The band of the O-H stretch of weakly hydrogen-bonded OH bonded to Si (one mode per cell) at the reacting site before the step O-Ru(C5H5)* + H2O → O-Ru(OH)* + CpH (earlier: RuCp2 binds at O-H and loses Cp as CpH) on α-cristobalite SiO2(101) with a single-silanol density of 4.9 nm⁻² (slab model with a cell area of 1.6 nm²) was studied in rev-vdW-DF2, where its average bond length for the stretching mode equals 0.981 Å.